{"compound": "amorphous In-Ga-Zn oxide (In:Ga:Zn = 4:2:3)", "system": "In atom (bonded to 6 O; 3.68 Å from the defect) at an O vacancy with one H 2.8 Å away (charge -1; as H on metal; the missing O was bonded to 3 In; the metals nearest to the vacant site are In at 1.9 Å, In at 2.0 Å, In at 2.5 Å, In at 3.1 Å and In at 3.2 Å)", "method": "LAK on r2SCAN geometries", "remark": "such values missed their lab check, which had only other elements; a learned potential made the glass; metals trap two of the electrons, and in HSE06 such forms are almost never as stable as charge +1", "QCC C_Q for In-115 [MHz]": 262}
{"compound": "antiferrodistortive TiSrO3", "system": "Mn-on-Ti substitution (Mn_Ti), charge -2, spin 5/2, about Ci symmetry, nucleus: Mn with 6 O at 2.08 to 2.09 Å, part of the defect and with the most spin", "method": "r2SCAN on HSE06 geometries", "remark": "not checked against measurements; some of the distortion may be the host's own", "⁵⁵Mn quadrupole coupling constant CQ [MHz]": -5.57}
{"compound": "P atom replacing Si at the coincident-lattice interface between tetragonal MoSi2(110) and the (0001) face of Ti", "system": "1 solute per 0.71 nm², 4:9 surface unit cell match, twist angle 0.1°, Ti strain 2.8% and 2.5%", "method": "r2SCAN", "remark": "this method missed its lab check; an idealized interface, with no sites tried inside the Ti; a lower structure may exist; a lower, rearranged form isn't counted; the conductor would break within itself first", "free-surface minus interface segregation energy per solute atom (Rice-Wang, negative = embrittling), with the solute on the Ti fracture surface [eV]": -0.49, "solute-induced change in work of separation, with the solute on the Ti side after fracture [J/m2]": -0.11}
{"compound": "HI* dissociation into H* and I* on CH2CHCHCH2-covered Mo(110) (CH2CHCHCH2 coverage 1.8 nm⁻²)", "system": "1.12 nm² surface supercell", "method": "r2SCAN+rVV10//rev-vdW-DF2", "remark": "the same calculation in rev-vdW-DF2 missed its lab check on clean surfaces' barriers; the layer has a lower arrangement that the search missed; the clean surface was searched harder than the layer; the saddle is mainly another motion than the bond's breaking; the clean surface's value is doubtful", "ΔEa,app (covered − clean), with gas-phase reference states [eV]": 0.21}
{"compound": "amorphous In-Ga-Zn-O (In:Ga:Zn = 2:1:1)", "system": "O atom (neighbours Zn at 1.98 Å (which has 5 O), In at 2.07 Å (6 O), In at 2.15 Å (7 O), In at 2.28 Å (6 O)), quenched sample no. 8, free of defects, convolved with a 1 eV broadening function, energies calibrated on the observed peak of ZnO", "method": "r2SCAN with a full core hole", "remark": "such values missed their lab check; a learned potential made the glass", "rising-edge energy at 0.25 Mb in the O K-edge absorption spectrum [eV]": 532.02, "O K-edge XAS centroid (528–548 eV) [eV]": 538.50, "position of the 1st of 2 absorption peaks at the O K edge [eV]": 533.9, "energy of the 2nd of 2 maxima in the oxygen K-edge X-ray absorption spectrum [eV]": 538.4}
{"compound": "fluorinated beta-Ga2O3(010), 11.6 F/nm²", "system": "ligand transfer F* + SiCl4 → Cl* + SiFCl3, which hands Cl to a top Ga atom (originally bonded to 3 F and 2 O), surface unit cell of 1.37 nm²", "method": "r2SCAN+rVV10", "remark": "not checked against measurements; the ligand ends on another atom; the surface is metastable, as it has a lower form", "reaction energy from the deepest bound state found to the separated products [eV]": 0.78}
{"compound": "amorphous In-Ga-Zn-O (In:Ga:Zn = 1:1:4)", "system": "Zn atom (bonded to 5 O; 3.67 Å from the defect) at an O vacancy (charge 0; the missing O was bonded to 1 Ga and 2 Zn; nearest metals Ga at 1.5 Å, Zn at 1.7 Å, Zn at 2.2 Å, Zn at 3.1 Å and Zn at 3.2 Å)", "method": "LAK on r2SCAN geometries", "remark": "such values missed their lab check; a learned potential made the glass", "⁶⁷Zn NMR quadrupolar coupling parameter C_Q [MHz]": -21.5}
{"compound": "Si0.5Ge0.5(100)-(2×1) with one H on each dimer atom, then O added at 1.6 per nm²", "system": "recoil ejection of SiH from the surface, centre-of-mass kick of 11.69 eV on SiH along the outward normal, anchored by 2 Si-Ge and 1 Si-O bonds, Si lying 1.36 Å under the highest atom, 1.22 nm² cell, 0 K, one trajectory", "method": "r2SCAN molecular dynamics", "maximum atomic displacement in the slab as the SiH clears the surface [Å]": 1.43}
{"compound": "reaction of [MoO2(C6H5O2)2] with H2O in water to give [MoO2(C6H4O2)(C6H5O2)(H2O)]⁻ and H⁺", "system": "ligand, in any protonation state: catecholate", "method": "ωB97M-V/SMD//B3LYP-D4 with 12 explicit outer waters", "remark": "this method missed its lab check; the method's mean absolute error on like measurements is 1.6 log units", "ionisation constant pKa at 25 °C": 3.6, "standard reaction Gibbs energy at 25 °C [kJ/mol]": 20.5}
{"compound": "gas-phase silylation Ni(EtCp)2 + SiH4 → Ni(EtCp)(SiH3) + EtCpH", "system": "EtCpH: 1-ethylcyclopentadiene", "method": "transition-state theory with Eckart tunneling on ωB97M-V//ωB97X-D3(BJ)", "remark": "not checked against measurements", "log10 k at 100 °C (high-pressure limit, k in cm³ molecule⁻¹ s⁻¹)": -36.7, "log10 k at 200 °C (high-pressure limit, k in cm³ molecule⁻¹ s⁻¹)": -31.8, "log10 k at 300 °C (high-pressure limit, k in cm³ molecule⁻¹ s⁻¹)": -28.6, "log10 k at 400 °C (high-pressure limit, k in cm³ molecule⁻¹ s⁻¹)": -26.3}
{"compound": "InSb", "system": "Mn interstitial (Mn_i), μi = μi(pure element) for every species", "method": "r2SCAN+rVV10 with HSE06 band edges", "remark": "an unsure finite-size correction; a lower state may be missing; not checked against measurements", "formation energy (EF = Eg/2) [eV]": 0.56, "q minimizing the formation energy E_f(q) at EF = Eg/2 above the VBM [e]": 2}
{"compound": "α-Al2O3", "system": "Zr–F complex (Zr_Al–F_O), charge -1, spin 1/2, about C1 symmetry, nucleus: O with 4 Al at 1.88 to 1.98 Å, 3.3 Å from the atom with the most spin", "method": "HSE06", "isotropic hyperfine interaction with the oxygen-17 nucleus [MHz]": -39.6, "uniaxial hyperfine constant b of the oxygen-17 nucleus (A∥ = a + 2b) [MHz]": -5.03, "¹⁷O quadrupolar coupling constant CQ [MHz]": 2.30, "EFG asymmetry (Vxx − Vyy)/Vzz": 0.48, "N↑ − N↓ in the atom's Voronoi cell [electrons]": 0.056, "Ns↑ − Ns↓ in the atom's PAW sphere [electrons]": 0.004}
{"compound": "Ni adatom on freestanding monolayer β-antimonene", "method": "dielectric-dependent range-separated hybrid r2SCAN", "remark": "depends on the cell's size; such values missed their lab check", "(1+/0) thermodynamic transition level above the valence band edge [eV]": 0.27, "(1+/0) thermodynamic transition level below the conduction band edge [eV]": 2.26, "(+1/0) charge transition level relative to the vacuum level [eV]": -5.36}
{"compound": "the reactant complex of the gas-phase protolysis ZrCl2F2 + HF → ZrClF3 + HCl", "system": "singlet", "method": "ωB97X-D3(BJ)", "S_rel (298 K, 1 bar, separated reactants as zero) [J/(mol K)]": -118.5, "Hirshfeld charge of the first reactant fragment [e]": -0.13}
{"compound": "one H atom on freestanding h-BN monolayer with a V_B defect having its 3 rim sites occupied by substitutional O", "system": "at the maximum of the minimum-energy path through the sheet", "method": "r2SCAN+rVV10", "calculated Γ-point band gap (71-atom sheet supercell) [eV]": 1.23}
{"compound": "GaN in the flat-layer P6_3/mmc-type hexagonal structure (planarity imposed), with Zn on 6.25% and W on 2.08% of cation sites", "system": "σ = 0, single SQS configuration, Ga44Zn3WN48", "method": "PBEsol", "remark": "not checked against measurements", "lattice constant a [Å]": 3.312, "cell parameter c [Å]": 4.738}
{"compound": "unmodified tantalum (110)", "system": "ordered monolayer of the carboxylic acid C12H24O2 (R-COOH → RCOO* + ½ H2, R = undecyl), 3.72 molecules/nm², 2 per cell", "method": "optB88-vdW on rev-vdW-DF2 geometries", "remark": "not checked against measurements; noisy by about 0.05 eV", "WF of the uncoated surface [eV]": 4.99}
{"compound": "ZrO2", "space_group": "Pca21", "system": "Re-on-Zr substitution (Re_Zr)", "method": "HSE06", "remark": "spin-orbit coupling matters here, and is left out; less sure for a partly filled d or f shell; an unsure finite-size correction; the host's gap may be too narrow", "(3-/5-) thermodynamic transition level above the valence band edge [eV]": 4.80, "(3-/5-) thermodynamic transition level below the conduction band edge [eV]": 0.73}
{"compound": "amorphous In-Ga-Zn-O (In:Ga:Zn = 1:3:2)", "system": "O atom (bonded to 1 Ga and 2 Zn; 2.60 Å from the defect) at interstitial H (charge -1; as a hydroxyl; nearest metals Ga at 2.4 Å, Ga at 2.7 Å, Ga at 2.7 Å, Zn at 2.7 Å and Zn at 2.7 Å)", "method": "LAK on r2SCAN geometries", "remark": "such values missed their lab check; a learned potential made the glass; metals trap two of the electrons, and in HSE06 such forms are almost never as stable as charge +1; includes a lasting rearrangement of the glass", "¹⁷O QCC (C_Q) [MHz]": 4.49}
{"compound": "B at the Σ11 (113) symmetric tilt grain boundary about [1-10] in bcc W", "system": "area per solute atom of 1.00 nm²", "method": "PBEsol", "remark": "only its sign in r2SCAN was checked against measurements", "Rice-Wang ΔW_sep per solute, no solute migration to a better surface site after cleavage (< 0 embrittling) [eV]": 0.82}
{"compound": "reaction Ir(C2H4)2(acac)* → Ir(CH3C(O)CC(CH3)O)(C2H4)2* + H* on Ir(111) precovered with 7.4 O per nm²", "system": "1.61 nm² cell, acac: acetylacetonate", "method": "RPBE//rev-vdW-DF2", "Ea,app (from the gas-phase reactant) [eV]": 3.06}
{"compound": "reaction Ru(dmbd)(CO)3(g) + 2 CH3CH2OH(g) → Ru(s) + 2 CH3CHO(g) + 2 CH3CCH(g) + 3 HCHO(g)", "system": "dmbd: 2,3-dimethylbutadiene", "method": "rev-vdW-DF2", "remark": "this method missed its lab check, putting depositions too far uphill", "ΔE_rxn (electronic) [eV]": 7.24, "free energy change of the reaction at 200 °C, 1 bar of each gas [eV]": 3.55, "free energy change of the reaction at 300 °C, 1 bar of each gas [eV]": 2.90, "free energy change of the reaction at 400 °C, 1 bar of each gas [eV]": 2.26}
{"compound": "near-interface In_Si in an a-SiO2/a-InGaZnO4 stack", "system": "at a depth of 5.5 Å in amorphous SiO2 from interface 1, 4-fold coordinated by O", "method": "TASK", "remark": "one site in one model; one charge is only metastable; involves a charge at which the stack's own anions bond to each other; the same calculation in HSE06 missed its lab check", "thermodynamic charge-state transition energy (+1/0) measured from the valence band top of amorphous InGaZnO4 [eV]": -0.60}
{"compound": "S on Si's site with added H near the interface of pseudomorphic Si0.75Ge0.25 on Si(001)", "system": "Si0.75Ge0.25 side of interface 1, d = 3.3 Å", "method": "HSE06", "remark": "one site in one model", "net spin magnetic moment in charge state 0 [Bohr magnetons]": 1, "Hirshfeld spin population of the most spin-polarized atom, Si, charge state 0 [Bohr magnetons]": 0.08}